Calculated properties

When the band of the wag of AsH2 bonded to Si (one mode per cell) at the reacting site after the step AsH3(g) → AsH2* + H* (at the two atoms of one dimer (bare Si and bare Ge)) on bare silicon (001) surface with a 2×1 reconstruction (2.4 nm² cell) is calculated with PBEsol (remark: not checked against measurements; the product may have lower forms; rough, from few k-points), the IIR per cell (in-plane, x + y) is 71 km/mol. When the band of the O-H stretch of OH bonded to Si (2 modes per cell) at the reacting site before the step O-H* + SiMe2(NMe2)2 → O-SiMe2(NMe2)* + HNMe2 on (101)-oriented alpha-cristobalite SiO2 with 4.9 Q3 Si-OH surface sites per nm² (1.6 nm² cell) is calculated with r2SCAN+rVV10 (remark: not checked against measurements), the IR band intensity per simulation cell (electric field along the surface normal) is 8.3 km/mol.